DFT results

1. Pt(001) coating on Ga₂O₃(011̄2) (corundum structure): r²SCAN+rVV10 spacing 1.93 Å
2. cubic Ni(100)/orthorhombic CaMnO₃(010) junction: r²SCAN+rVV10 shortest distance across 1.87 Å, interface dipole -1.06 eV
3. CuAu(101) coating on LaAlO₃(101̄0) (rhombohedral perovskite structure): r²SCAN+rVV10 (remark: this method failed a lab check: a work of adhesion's change between two substrates) work of separation 0.810 J/m², work of adhesion (at most twice the metal's surface energy) 0.812 J/m², contact angle 115 degrees
4. P-6m2 NbN(10-10) on F-43m ZnSe(110): r²SCAN+rVV10 with HSE06 band edges (remark: this method failed a lab check: a barrier's change between two metals on one substrate) electron barrier 1.92 eV, hole barrier 0.426 eV
5. cubic BeS(100)/cubic CaO(100) junction: r²SCAN+rVV10 work of separation 1.77 J/m², shortest distance across 1.55 Å, interface dipole 2.99 eV
6. Tl/Al₂O₃ gate stack: r²SCAN with HSE06 band edges (remark: a learned potential made the glass; doubtful) hole barrier 4.59 eV
7. cubic PaAs(100)/cubic BN(100) interface: r²SCAN+rVV10 with HSE06 band edges (remark: this method failed a lab check: a barrier's change between two metals on one substrate) electron barrier 2.69 eV, hole barrier 3.11 eV
8. HfS2 on WS2: r²SCAN+rVV10 binding energy 15.8 meV/Å², spacing 3.40 Å, interface dipole 0.0269 eV
9. orthorhombic TiSi(001)/rhombohedral KDyS₂(101̄4) junction: r²SCAN+rVV10 (remark: this method failed a lab check: work of separation) work of separation 0.801 J/m²
10. I-42d ZnSnP2(110) on F-43m GaAs(110): r²SCAN+rVV10 with HSE06 band edges valence offset (film less substrate) -0.376 eV, conduction offset (film less substrate) 0.0349 eV; vs experiment: the interface of GaAs with ZnSnP2: valence band offset 0.13 eV (GaAs's edge is the higher), conduction band offset 0.03 eV (GaAs's edge is the higher, staggered gaps)
11. Lu₃Ni/HfSiO₄ gate stack: r2SCAN (remark: a learned potential made the glass) work function of the parted electrode 2.94 eV, unrelaxed work of separation 2.94 J/m²
12. LaSi₂ (P6/mmm): r2SCAN mass that the first step takes up as Al 13.8 %